Calculated properties

| Compound | Space group | Case | Method | Remark | Vacuum work function [eV] |
|---|---|---|---|---|---|
| Y2Ni2Te | P-6m2 | (11-20) surface, 4.0 Å film | r²SCAN | - | 3.83 |
| W3Mo3Al2 | R32 | (10-10) slab, 6.0 Å thin film | LDA | - | 4.23 |
| TiBi2 | - | (101) slab, approximately 9 Å thick, with As on the outermost Bi sites | mBEEF | - | 4.26 |
| RbKPtTe2 | Imm2 | (100) surface, 8.0 Å film | GGA-PBEsol | doubtful | 3.48 |
| HfTi2CrC4 | C2/m | (010) surface, 6.1 Å film | r²SCAN | - | 3.87 |
| TiIrGe | P-6m2 | (11-20) slab, 6.4 Å thin film | optB88-vdW | - | 4.40 |
| HfPt7 | I4/mmm | (1 0 0) slab, 5.9 Å thin film | GGA-PBEsol | - | 5.31 |
| CaLaCo4Ge4 | P4/mmm | (1 0 1) slab, 3.7 Å thin film | HSE06 | - | 4.68 |
| Y2Cu6Al | P-3m1 | (10-10) slab, 13.9 Å thin film | r²SCAN | - | 3.15 |
| Ti4AlSnC2 | P-6m2 | (11-20) slab, 4.6 Å thin film | GGA-PBEsol | - | 3.67 |
| L12 CrPt3 | Pm-3m | (3 1 1) slab, 4.7 Å thin film | HISS | doubtful | 5.54 |
| Nb6Ni7 mu phase | - | (10-11) slab, 12.4 Å thin film | GGA-PBEsol | - | 4.22 |
| MgLaY | I4mm | (1 0 0) slab, 5.6 Å thin film | GGA-PBEsol | - | 2.95 |
| NbRhAu | I4mm | (110) surface, 9.5 Å film | HSE06 | - | 4.89 |
| MoVC2 | - | (10-10) film, about 10 Å thick, with Ge for the outermost C | OFR2 | - | 5.03 |
| MnN | I4/m | (1 0 1) slab, 8.3 Å thin film | GGA-PBEsol | - | 4.40 |